compound & symmetry & system & theory & remark & result \\
\hline
ordered Hf$_{0.5}$Zr$_{0.5}$O$_{2}$ & Pc, No. 7 & C atom occupying an O lattice site adjacent to a La atom occupying a Zr lattice site, polar orthorhombic phase, Hf and Zr in alternate (001) planes, charge 0, spin 1/2, on the O site with 1 Hf and 2 Zr at a mean 2.11 Å, about C1 symmetry, nucleus: O with 2 Hf at 2.15 to 2.18 Å and 2 Zr at 2.15 to 2.36 Å, 2.55 Å from the atom with the most spin & r2SCAN on HSE06 geometries & the sign means little, as η is near 1 & quadrupole coupling eQVzz/h of ¹⁷O -1.26 MHz \\
α-Al$_{2}$O$_{3}$ & R$\bar{3}$c, No. 167 & Ca atom occupying an Al lattice site adjacent to a La atom occupying an Al lattice site, charge 0, spin 1/2, about C1 symmetry, nucleus: O with 4 Al at 1.85 to 1.99 Å, 2.58 Å from the atom with the most spin & r2SCAN on HSE06 geometries & - & quadrupole coupling eQVzz/h of ¹⁷O 2.24 MHz; net spin on the atom (in its Voronoi cell) 0.026 electrons \\
HfO$_{2}$ & Pca2$_{1}$, No. 29 & Ta atom occupying a Hf lattice site, charge 0, spin 1/2, about C1 symmetry, nucleus: O with 1 Ta at 2.02 Å and 2 Hf at 2.13 to 2.15 Å, 2.02 Å from the atom with the most spin & r2SCAN on HSE06 geometries & the electron may be partly the host's own & quadrupole coupling eQVzz/h of ¹⁷O 2.29 MHz; net spin on the atom (in its Voronoi cell) 0.035 electrons \\
wurtzite ZnO & P6$_{3}$mc, No. 186 & Tc atom occupying a Zn lattice site, charge +3, spin 1, about C3v symmetry, nucleus: O with 1 Tc at 1.98 Å and 3 Zn at 2.09 Å, 1.98 Å from the atom with the most spin & r2SCAN on HSE06 geometries & - & quadrupole coupling eQVzz/h of ¹⁷O -2.36 MHz; net spin on the atom (in its Voronoi cell) 0.117 electrons \\
monoclinic ZrO2 & P21/c & Pt on Zr's site, charge -1, spin 1/2, about C1 symmetry, nucleus: O with 1 Pt at 1.99 Å and 2 Zr at 2.06 to 2.09 Å, 1.99 Å from the atom with the most spin & r2SCAN on HSE06 geometries & this charge is never the stable one & quadrupole coupling eQVzz/h of ¹⁷O -5.92 MHz; net spin on the atom (in its Voronoi cell) 0.011 electrons \\
HfSiO4 & I41/amd & Y on Hf's site next to interstitial H, charge +1, spin 1/2, about C1 symmetry, nucleus: O with 1 Si at 1.60 Å, 1 Hf at 2.17 Å and 1 Y at 2.33 Å, 2.55 Å from the atom with the most spin & r2SCAN on HSE06 geometries & - & quadrupole coupling eQVzz/h of ¹⁷O -3.09 MHz; net spin on the atom (in its Voronoi cell) 0.052 electrons \\
MgO & Fm$\bar{3}$m, No. 225 & Mn atom occupying a Mg lattice site, charge +2, spin 3/2, about Oh symmetry, nucleus: O with 1 Mn at 1.93 Å and 5 Mg at 2.13 to 2.34 Å, 1.93 Å from the atom with the most spin, mean of 6 alike & r2SCAN on HSE06 geometries & - & quadrupole coupling eQVzz/h of ¹⁷O -4.33 MHz; net spin on the atom (in its Voronoi cell) 0.018 electrons \\
zircon-type ZrSiO$_{4}$ & - & N atom occupying an O lattice site adjacent to a missing O atom, charge +2, spin 1/2, about Cs symmetry, nucleus: O with 1 Si at 1.63 Å and 2 Zr at 2.15 to 2.21 Å, 2.97 Å from the atom with the most spin, mean of 2 alike & DFT-HSE06 & the sign means little, as η is near 1 & quadrupole coupling eQVzz/h of ¹⁷O -2.61 MHz; field-gradient asymmetry η 0.91 \\
rutile TiO2 & P42/mnm & W on Ti's site, charge 0, spin 1, about Cs symmetry, nucleus: O with 2 Ti at 1.95 to 2.00 Å and 1 W at 1.99 Å, 4.6 Å from the atom with the most spin, mean of 2 alike & DD-PBE0 on HSE06 geometries & the sign means little, as η is near 1 & quadrupole coupling eQVzz/h of ¹⁷O 1.73 MHz \\
hexagonal La$_{2}$O$_{3}$ & P$\bar{3}$m1, No. 164 & Si atom occupying a La lattice site adjacent to the O self-interstitial, charge 0, spin 1/2, about C1 symmetry, nucleus: O with 1 O at 2.20 Å and 5 La at 2.49 to 2.84 Å, with the most spin & r2SCAN on HSE06 geometries & this charge is never the stable one & quadrupole coupling eQVzz/h of ¹⁷O -8.09 MHz; net spin on the atom (in its Voronoi cell) 0.520 electrons \\